First-principles data

In3AlN4 in Pmn21, neutral N vacancy (site 1 of 4), 32-atom cell, from the pure elements
functional: HSE06
remark: doubtful: it includes the strain energy of another functional's geometry
ΔEf: 1.74 eV